Simulation summary

1. zinc-blende GaAs in F-43m, interstitial C, charge +1, spin 1/2, about C2v symmetry, nucleus: As with 4 Ga at 2.36 to 2.48 Å, 3.53 Å from the atom with the most spin, mean of 2 alike: DD-PBE0 on HSE06 geometries arsenic-75 quadrupolar coupling constant CQ 39.5 MHz, net spin within the atom's Voronoi cell 0.026 electrons